Simulation summary

| Formula | System | Method | Remark | Result |
|---|---|---|---|---|
| clean Si(001)-(2×1) surface | reaction SiHCl3(g) → SiCl3* + H* (dissociative adsorption) at neighbouring atoms of two dimers in one row (bare Si and bare Si), 2.36 nm² cell | rev-vdW-DF2//r2SCAN+rVV10 | r2SCAN+rVV10 missed its lab check on barriers; the path was followed in a higher electronic state | surface reaction barrier from the adsorbed reactant, E_act 0.23 eV; ΔE_TS with reactants at infinite separation as reference -0.17 eV; activation energy of the reverse reaction 1.85 eV; overall barrier height, largest energy difference between any state and a later, higher one 0.23 eV |
| otherwise H-covered Si(001)-2×1 | reaction H2O(g) → OH* + H* (dissociative adsorption; OH goes to the Si atom and H to the Ge atom) at the two atoms of one dimer (bare Si and bare Ge), 2.36 nm² cell | ωB97M-V//r2SCAN+rVV10 | r2SCAN+rVV10 missed its lab check on barriers | surface reaction barrier from the adsorbed reactant, E_act 0.52 eV; ΔE_TS with reactants at infinite separation as reference -0.36 eV; activation energy of the reverse reaction 2.16 eV |
| clean W(110) | reaction SiMe2(nBu)(NMe2) → C8H20NSi* + H* (by C-H scission; SiMe2(nBu)(NMe2) = butyl(dimethylamino)dimethylsilane), 1.13 nm² cell | rev-vdW-DF2//r2SCAN+rVV10 | r2SCAN+rVV10 missed its lab check on barriers; crowded by its periodic images | E_TS − E_IS, with the adsorbed state as initial state (IS) 0.31 eV; ΔE‡ relative to the separated reactants -1.09 eV |
| a-SiO₂ with 4.1 OH/nm² | reaction O-H* + O-WCl4* → (O)2WCl3* + HCl (later ligand exchange; following O-H* + WCl5 → O-WCl4* + HCl; the grafted W is bonded to one O and one OH of the surface), 1.45 nm² cell | HSE06-D3(BJ)//r2SCAN+rVV10 with a ωB97M-V cluster correction | r2SCAN+rVV10 missed its lab check on barriers; a higher saddle may lie on the way; a lower path may exist; one patch of a glass that a learned potential made | activation energy barrier (E_a) 0.77 eV; reverse barrier from the adsorbed products 0.15 eV; energetic span δE, max(E_j − E_i) with state j after state i, desorption included 0.97 eV |
| amorphous Si₃N₄ with 4.3 NH₂ and 4.3 NH per 100 Å² of surface | reaction C2F3O2* + H* → CHF3 + CO2* at a full inhibitor layer of CF3COOH (bound by CF3COOH + NH2* → C2O2F3* + NH3; 3.4 per nm²), 1.16 nm² cell | optB88-vdW//r2SCAN+rVV10 | r2SCAN+rVV10 missed its lab check on layers' densities and losses; its edge-sharing tetrahedra may be unusually reactive; one patch of a glass that a learned potential made; the slab has a lower form | kinetic barrier 2.75 eV; heat of reaction at the DFT energy level (ΔE), to adsorbed products -0.38 eV; energy of reaction to the separated products 0.15 eV; by-product desorption energy 0.54 eV |
| hydroxylated monoclinic-phase HfO₂ (1̄11), OH site density 2.3 per nm² terminal plus 2.3 per nm² bridging | reaction O-H* + O-HfI3* → (O)2HfI2* + HI (later ligand exchange; following O-H* + HfI4 → O-HfI3* + HI; the grafted Hf is bonded to two O and one OH of the surface), 1.31 nm² cell | HSE06-D3(BJ)//r2SCAN+rVV10 | r2SCAN+rVV10 missed its lab check on barriers | activation energy barrier (E_a) 1.38 eV; reverse barrier from the adsorbed products 0.19 eV; energetic span δE, max(E_j − E_i) with state j after state i, desorption included 2.15 eV |
| a-Al₂O₃ (7.2 OH/nm²) | reaction WF6 → WF5* + F*, 1.11 nm² cell | rev-vdW-DF2//r2SCAN+rVV10 | r2SCAN+rVV10 missed its lab check on barriers; a higher saddle may lie on the way; includes a surface proton's move; one patch of a glass that a learned potential made; other bonds change too; the saddle may be that of another motion; the slab has a lower form | E_TS − E_IS, with the adsorbed state as initial state (IS) 0.32 eV |
| a-TiO₂ (4.1 OH/nm²) | reaction C5H13O2Si* + H2O → C5H14O3Si + H* at a full inhibitor layer of trimethoxy(propyl)silane (bound by Si(nPr)(OMe)3 + H* → SiC5H13O2* + CH4O; 2.0 per nm²), 1.46 nm² cell | ωB97M-V//r2SCAN+rVV10 | r2SCAN+rVV10 missed its lab check on layers' densities and losses; one patch of a glass that a learned potential made; the reference surface relaxed to a lower form | E_TS − E_IS, with the adsorbed state as initial state (IS) 1.89 eV; ΔE‡ relative to the separated reactants 1.00 eV; ΔE_r for forming the adsorbed products from the non-interacting reactants 0.19 eV; reaction energy between isolated reactants and isolated products 1.37 eV; by-product desorption energy 1.18 eV |
| hydrogen-passivated germanium (110) surface outside the reaction site | reaction SiH3CH3(g) → SiH3* + CH3* (dissociative adsorption) at two bonded surface atoms (bare Ge and bare Ge), 1.36 nm² cell | RPBE//r2SCAN+rVV10 | r2SCAN+rVV10 missed its lab check on barriers | surface reaction barrier from the adsorbed reactant, E_act 1.87 eV; ΔE_TS with reactants at infinite separation as reference 2.05 eV; activation energy of the reverse reaction 2.52 eV; overall barrier height, largest energy difference between any state and a later, higher one 2.05 eV |
| clean Ru(0001) | reaction Ru(PhEt)(Et-chd) → Ru(PhEt)* + Et-chd* (Ru(PhEt)(Et-chd) = (1-ethyl-1,4-cyclohexadiene)(ethylbenzene)ruthenium) at a full inhibitor layer of butylphosphonic acid (bound by BuPO3H2 → PC4H10O3* + ½ H2; 5.7 per nm²), 1.57 nm² cell | optB88-vdW//r2SCAN+rVV10 | not checked against measurements; a surface atom is drawn up, over an unknown barrier; crowded by its periodic images; from a constrained structure, not a true saddle; its electronic state is in doubt; the reference layer relaxed to a lower form | E_TS − E_IS, with the adsorbed state as initial state (IS) 7.23 eV |
| clean Mo(110) | reaction SiMe3(NHSiMe3) → C6H18NSi2* + H* (by C-H scission; SiMe3(NHSiMe3) = hexamethyldisilazane), 1.12 nm² cell | RPBE//r2SCAN+rVV10 | r2SCAN+rVV10 missed its lab check on barriers | E_TS − E_IS, with the adsorbed state as initial state (IS) 0.64 eV; ΔE‡ relative to the separated reactants 1.58 eV |
| clean Cu(111) | reaction Si(nBu)(OH)3 → C4H11O3Si* + H* (by C-H scission; Si(nBu)(OH)3 = butyltrihydroxysilane), 0.88 nm² cell | rev-vdW-DF2//r2SCAN+rVV10 | r2SCAN+rVV10 missed its lab check on barriers; crowded by its periodic images | E_TS − E_IS, with the adsorbed state as initial state (IS) 1.52 eV; ΔE‡ relative to the separated reactants 0.70 eV |